Calculated properties

In2TeS, F substituting for S in a sheet, 1 in 9 / DFT (r2SCAN) (remark: doubtful) / net spin moment of the cell 0.500 μB / largest spin moment on one atom 0.025 μB
GaAl<sub>3</sub>P<sub>2</sub>As<sub>2</sub> (P-4m2), Al<sub>Ga</sub><sup>0</sup>, 32-atom cell, chemical potentials of the pure elements / DFT (PBEsol) / defect formation energy -0.36 eV
CaYSn<sub>2</sub> (P4/mmm) / DFT (r2SCAN) / lattice constant a 3.511 Å / lattice constant c 8.857 Å
Cd<sub>2</sub>HgZn<sub>3</sub>S<sub>6</sub> (P3m1), Cl<sub>S</sub> (next to 1 Hg and 3 Zn), 1 in every 18 substituted / hybrid DFT (HSE06) (remark: doubtful: it includes the strain energy of another functional's geometry) / substitution energy 1.07 eV
TiTa<sub>5</sub>NiPt (Pmm2) / PET-OMat-S (machine-learned potential) / energy of formation -0.28 eV per atom
Nb3MoAl2C2 (P3m1), (11-20) surface, 4.6 Å film / r²SCAN+SOC (remark: doubtful: it includes the strain energy of another functional's geometry) / surface energy 2.61 J/m²
CsHF (C2/m), K<sub>Cs</sub>, 1 in every 8 substituted / DD-RSH-CAM / calculated widest gap near the Fermi level 10.91 eV / calculated gap between filled and empty levels 10.91 eV
SrAu2Cu (R-3m), (10-10) surface, 7.7 Å film / r²SCAN+SOC (remark: doubtful: it includes the strain energy of another functional's geometry) / surface energy 1.00 J/m²